## dissociative attachment process e + CoF$_2$(NH$_2$) → F⁻ + CoF(NH$_2$) in the gas phase
ωB97M-V//ωB97X-D3(BJ) results
remark: not checked against measurements
minimum energy thermochemically required for the reaction at 0 K: -0.02 eV

## gaseous PtH2Cl2(CO)2
ωB97X-D3(BJ) results
net dipole moment: 2.66 D